Calculated properties

We ran DFT (PBE) on AlRuLa₂O₆ (space group R3̄) (uniaxial strain ε = -1.5% along [0001]) and found that its atomic volume is 11.8 Å³ per atom. We ran SevenNet-0 (machine-learned potential) on Zn₂SrN₂ (space group P3̄m1) and found that its atomic volume is 13.8 Å³ per atom. We ran PET-OMat-S (machine-learned potential) on CrS₂ (space group Fd3̄m) ((001)-plane biaxial strain: +3%) and found that its atomic volume is 18.3 Å³ per atom. We ran DFT (PBE) on Al2NP (space group R3m) and found that its atomic volume is 15.3 Å³ per atom. When cubic Cs3Sb (space group Fm-3m) (+2.4% biaxial strain in the (110) plane) is calculated with PBEsol+D3(BJ), the atomic volume is 44.0 Å³ per atom. When Mo3Mn3IrPt (space group Pm) (+1.5% biaxial strain in the (001) plane) is calculated with PET-OMat-S (machine-learned potential), the atomic volume is 13.9 Å³ per atom. When Si₃GeSn₂ (space group Imm2) ((001)-plane biaxial strain: +0.5%) is calculated with DFT (PBEsol), the atomic volume is 25.0 Å³ per atom. We ran DFT (LDA) on ScInN₂ (space group P3m1) and found that its atomic volume is 14.2 Å³ per atom.